First-principles data

Within HSE06 ΔSCF on r2SCAN+rVV10 geometries, a surface Ga atom (bonded to 3 N, and to N of the adsorbate; level with the adsorbate-free surface's top heavy atom; Ga-N 1.86 to 2.00 Å, Ga-adsorbate N 2.15 Å) beside the adsorbed product of the step NH3 → NH2* + H* (NH3 dissociates at a bond to H) on bare, unpassivated (10-10) GaN (θ = 1.01 nm⁻²) (remark: its lab check passed, but had no case like this; the product may have lower forms) is found to have a Ga 2p3/2 binding energy shift relative to the substrate peak of 0.39 eV.

A surface Ga atom (bonded to 4 O; 0.7 Å below the adsorbate-free surface's top heavy atom) beside reacted H2S (split into SH (on Ga) and H (on O)) on bare (010) face of beta-Ga$_2$O$_3$ (θ = 0.73 nm⁻²) was studied in HSE06 ΔSCF on r2SCAN+rVV10 geometries (remark: its lab check passed, but had no case like this; the surface is metastable, as it has a lower form; other products may be lower), where its Ga 2p3/2 binding energy shift relative to the substrate peak equals 1.00 eV.

Within HSE06 ΔSCF on r2SCAN+rVV10 geometries, a surface Ga atom (bonded to 3 As, and to N of the adsorbate; 0.2 Å below the adsorbate-free surface's top heavy atom) beside intact adsorbed SiMe2(NMe2)2 on bare GaAs(110) (coverage 0.74 per nm²) (remark: its lab check passed, but had no case like this) is found to have a Ga 2p3/2 binding energy shift relative to the substrate peak of 0.12 eV.

Within r2SCAN ΔSCF on r2SCAN+rVV10 geometries, a surface Ga atom (bonded to 3 As, and to N of the adsorbate; 0.6 Å below the adsorbate-free surface's top heavy atom) beside intact adsorbed N2H4 on bare, unpassivated (110) In$_{0.5}$Ga$_{0.5}$As (θ = 0.69 nm⁻²) (remark: its lab check passed, but had no case like this; the alloy is an ordered stand-in) is found to have a Ga 2p3/2 binding energy shift relative to the substrate peak of -0.03 eV, a ΔBE_initial(Ga 2p3/2) vs. substrate peak of -0.29 eV and a final-state (screening) contribution to the Ga 2p3/2 binding energy shift from the substrate line of 0.26 eV.